First-principles data

r2SCAN ΔSCF on r2SCAN+rVV10 geometries run on α-cristobalite SiO2 (101) with a trimethylsiloxy grafting density of 2.4 nm⁻² and a surface OH density of 2.4 nm⁻², O atom (in O3; bonded to O, and to C of the surface; accepting an H bond from O) of reacted O3 (turned into CH3O3 (with CH3 from the slab, on Si)), coverage 0.61 per nm² (remark: its lab check passed, but had no case like this; one of several forms of this termination; other products may be lower; less sure, as electrons probably drifted into a level that the hole pulls down) finished: core-level O 1s binding energy (from the vacuum level of the adsorbate-free surface, calibrated to one measured line) = 539.02 eV, core-level O 1s binding-energy shift (relative to the substrate's own line) = 1.75 eV, final-state (screening) part of the O 1s shift (relative to the substrate's own line) = -0.29 eV
harmonic transition-state theory on RPBE//rev-vdW-DF2 run on reaction Ir(MeCp)(cod)* + O* → Ir(MeCp)* + cyclo[CH(O)CH2CH2CHCHCH2CH2CH]* on Ir(111), cod: 1,5-cyclooctadiene (remark: the path may rise further; only an estimate, as no saddle converged) finished: log10 of the forward rate constant in s⁻¹ (200 °C, per site at unit coverages) = -8.5, log10 of the forward rate constant in s⁻¹ (300 °C, per site at unit coverages) = -4.7, log10 of the forward rate constant in s⁻¹ (400 °C, per site at unit coverages) = -1.9, log10 of the backward rate constant in s⁻¹ (300 °C, per site at unit coverages) = -12.4
r2SCAN+rVV10 run on Cl-covered Si(001)-2×1 with rebonded SB steps, reaction GeH4(g) + Cl* → H* + GeH3Cl(g) (exchange with a surface group; the two bonds swap partners) at a surface Si atom that is rebonded to a step, 4.73 nm² cell finished: length of the new H-Si bond in the product = 1.49 Å
RPBE at r2SCAN's lattice run on hexagonal GaN, vacancy–H complex (V_{Ga}–H_{i}), charge -2, Cs symmetry, local vibrational mode: the 2nd highest of 4, a bend or wag of H across its bond to N finished: harmonic wavenumber = 1020 cm-1
ωB97X-D3(BJ) run on gaseous HfCl2(OtBu)⁺, singlet, cation of: (tert-butoxo)dichlorohafnium finished: Hf-Cl distance (center to ligand) = 2.285 Å, Hf-O distance = 1.822 Å, Cl-Hf-Cl angle = 113 degrees, Cl-Hf-O angle = 110 degrees
harmonic transition-state theory on RPBE//rev-vdW-DF2 run on the reaction Si2Cl6* → SiCl2SiCl3* + Cl* on Si-terminated tetragonal MoSi2(112) precovered with 9.7 O per nm², 1.24 nm² cell (remark: the surface itself rearranges; the layer rearranges into a lower form than its reference; the layer has a lower arrangement that the search missed; counts from the reactant's rearranged layer; the search may have missed a lower arrangement of the layer; may include a further rebuilding of the surface; the barrier may be too low, as DFT didn't follow the whole path) finished: log10 of the backward rate constant in s⁻¹ (300 °C, per site at unit coverages) = -4.2
DFT-r2SCAN run on Re at the Mo/TaN coincidence phase boundary, (110) plane of Mo against the N-terminated (0001) plane of WC-type TaN, one solute atom per 1.05 nm², matched at 15:14 surface cells, rotated by 0.4°, TaN strained by 1.4% and -0.7% (remark: not checked against measurements; an idealized interface, with no sites tried inside the TaN; the fracture surfaces are metastable; may not be fully relaxed) finished: free-surface segregation energy from a substitutional site in bulk Mo (negative if bound) (solute on the TaN fracture surface) = 0.67 eV
HSE06//r2SCAN+rVV10 run on initially clean InP(110) after adsorption of 5.4 Cl atoms per nm², reaction Cl(g) → Cl(surface), 1.47 nm² cell (remark: r2SCAN+rVV10 missed its lab check on metals; a rebuilt layer, which a real surface needn't reach) finished: mean reaction energy (from zero up to this coverage) = -3.03 eV
RPBE//r2SCAN+rVV10 run on clean TiN (100) facet, reaction BuSH → SBu* + H* (by S-H scission, with the H going to the surface's N; BuSH = butanethiol), 1.16 nm² cell (remark: r2SCAN+rVV10 missed its lab check on barriers) finished: activation barrier (from the adsorbed state) = 0.36 eV, transition-state energy (relative to the separated reactants) = 0.54 eV
DFT-HSE06 run on beta-Si3N4 [No. 176], C–O complex (C_{N}–O_{i}), charge +2, spin 1/2, on the N site with 3 Si at a mean 1.73 Å, about C1 symmetry, nucleus: O with 1 C at 1.38 Å and 2 Si at 1.78 to 1.81 Å, part of the defect, 1.38 Å from the atom with the most spin finished: isotropic ¹⁷O hyperfine coupling a = -6.13 MHz, axial ¹⁷O hyperfine coupling b (A∥ = a + 2b) = -9.41 MHz, quadrupole coupling eQVzz/h of ¹⁷O = 9.31 MHz, field-gradient asymmetry η = 0.38, net spin on the atom (in its Voronoi cell) = 0.049 electrons, net s spin on the atom (in its PAW sphere) = 0.001 electrons
RPBE run on diffusion of the Al self-interstitial in bulk CoAl (remark: the same calculation in r2SCAN missed its lab check; the defect's lowest form includes an antisite, and might come apart; a path might leave an antisite behind; not relaxed in its magnetic state) finished: migration barrier = 0.62 eV
harmonic transition-state theory on optB88-vdW//rev-vdW-DF2 run on bond scission of adsorbed CH2 that gives CH* and H* on nickel (111) (remark: the same calculation in rev-vdW-DF2 missed its lab check on barriers) finished: log10 of the forward rate constant in s⁻¹ (200 °C) = 10.5, log10 of the forward rate constant in s⁻¹ (300 °C) = 10.9, log10 of the forward rate constant in s⁻¹ (400 °C) = 11.3, log10 of the backward rate constant in s⁻¹ (300 °C, per site at unit coverages) = 7.6